Computed values

Q: What does DFT (r2SCAN) give for DyRu₂B (dysprosium ruthenium boride) in Pnma (temperature: 600)?
A: The 4ph scattering rate Γ_4ph normalised by the total rate for heat-carrying modes at 600 K (BTE with r2SCAN force constants) is 5.2 % and the phonon mean free path at 50% cumulative lattice thermal conductivity at 600 K (BTE, r2SCAN) is 14.7 nm.